rock-salt SrO (Fm-3m), Si substituting for O, 1 in 16 by DFT-r2SCAN → cell length a 5.262 Å, mean distance between the dopant and its 6 nearest neighbours 2.852 Å, change in average atomic volume 5.474 %
La4LuScO9 (Cm) by DFT-PBEsol → cell length a 18.70 Å, lattice constant b 3.913 Å, lattice parameter c 6.419 Å